Simulation summary

| Formula | Symmetry | Method | Result |
|---|---|---|---|
| cubic NiV<sub>2</sub>S<sub>4</sub> | Fd-3m | r2SCAN | S-site field-gradient asymmetry parameter 0.00; magnitude of C<sub>Q</sub>(S) 2.98 MHz; highest-frequency S NQR line 1.49 MHz |
| Sr2Pd3GaSn4 | P-4m2 | r2SCAN | absorptive part of the interband relative permittivity at 3 eV 7.7; absorptive part of the interband relative permittivity at 5 eV 6.2 |
| hexagonal SrScSi<sub>4</sub>N<sub>7</sub> | P6<sub>3</sub>mc | r2SCAN | magnitude of C<sub>Q</sub>(Sc) 1.16 MHz; highest-frequency Sc NQR line 0.248 MHz |
| ScMnPdPt | F-43m | r2SCAN | L* (CIELAB colour) 71; a* coordinate in CIELAB color space 9; yellowness (b*) 10; CIE 1976 a,b chroma 13 |
| monoclinic La<sub>5</sub>AuS<sub>4</sub> | C2/m | r²SCAN+rVV10 | modulus of rigidity (G) 34.0 GPa; Young's modulus E 89.3 GPa; negative ratio of transverse to axial strain 0.31; calculated density 6.46 g cm⁻³; inverse volume compressibility 78.9 GPa; Ranganathan–Ostoja-Starzewski anisotropy index 1.1 |
| triclinic Cu<sub>2</sub>C<sub>3</sub>S<sub>3</sub> | P-1 | r2SCAN | stiffness matrix element C<sub>24</sub> -24.3 GPa; stiffness matrix element C<sub>25</sub> -3.8 GPa; stiffness matrix element C<sub>26</sub> -40.7 GPa; stiffness matrix element C<sub>34</sub> 10.2 GPa; stiffness matrix element C<sub>35</sub> -24.4 GPa; stiffness matrix element C<sub>36</sub> -7.0 GPa |
| rhombohedral Ra<sub>2</sub>AcBiO<sub>6</sub> | R-3 | r²SCAN shifted to the HSE06 gap | n(0) 2.04; high-frequency dielectric constant 4.16; RI at 589 nm 2.10; birefringence Δn at long wavelengths 0.019; birefringence at a wavelength of 589 nm 0.021; reciprocal dispersive power 23 |
| monoclinic YFeGe<sub>2</sub>O<sub>7</sub> | C2/m | r²SCAN+U | B/G 4.04; longitudinal speed of sound 5.62 km/s; transverse wave speed c<sub>T</sub> 2.43 km/s; mean sound velocity v<sub>m</sub> 2.74 km/s; Θ<sub>D</sub> 353 K; theoretical minimum κ<sub>L</sub> 1.1 W/(m·K) |
| V6Sn2C | P-62m | r2SCAN | average Bader charge of V 0.64 e; average Bader charge of Sn -0.98 e; average Bader charge of C -1.87 e |
| orthorhombic CaRhPt | Imma | r2SCAN | V<sub>zz</sub>(Ca) -0.22 ×10²¹ V/m²; Ca-site field-gradient asymmetry parameter 0.01; magnitude of C<sub>Q</sub>(Ca) 0.219 MHz; highest-frequency Ca NQR line 0.047 MHz; V<sub>zz</sub>(Rh) -4.86 ×10²¹ V/m²; Rh-site field-gradient asymmetry parameter 0.26 |
| tetragonal Zr<sub>2</sub>NbAl<sub>2</sub> | P4/mbm | r2SCAN | intraband plasma frequency 2.49 eV; Fermi velocity v<sub>F</sub> (rms) 2.40 ×10⁵ m/s; λ × ρ<sub>0</sub> 20.4 ×10⁻¹⁶ Ω m²; minimum plasma frequency 2.37 eV; highest plasma frequency ω<sub>p</sub> in any direction 2.72 eV; product of resistivity and electron mean free path along the most favourable axis 18.2 ×10⁻¹⁶ Ω m² |
| orthorhombic Tl<sub>3</sub>FeCl<sub>6</sub> | Cmc2<sub>1</sub> | r²SCAN+U+rVV10 | Fe–Cl nearest-neighbor distance 2.19 Å; Tl–Cl nearest-neighbor distance 2.88 Å |
| rhombohedral MnNi<sub>4</sub>Al<sub>3</sub> | R-3m | r2SCAN | 3d-projected electron count per Mn site in the occupied bands 5.6; occupied Mn 3d band center relative to the Fermi level -3.01 eV; 3d-projected electron count per Ni site in the occupied bands 8.9; occupied Ni 3d band center relative to the Fermi level -2.41 eV; 3p-projected electron count per Al site in the occupied bands 2.5; occupied Al 3p band center relative to the Fermi level -4.32 eV |
| monoclinic CaPb<sub>2</sub>UO<sub>6</sub> | P2<sub>1</sub>/c | r2SCAN | distance to the convex hull 61 meV per atom; cohesive energy E<sub>c</sub> 5.55 eV/atom; calculated density 8.32 g cm⁻³; DFT+SOC formation energy -2.488 eV/atom |
| triclinic C<sub>12</sub>H<sub>16</sub>O<sub>3</sub> | P-1 | r²SCAN+rVV10 | E<sub>f</sub> -0.28 eV/atom |
| Zr2TiTe6 | C2/m | r²SCAN+rVV10 | K<sub>0</sub> 28 GPa |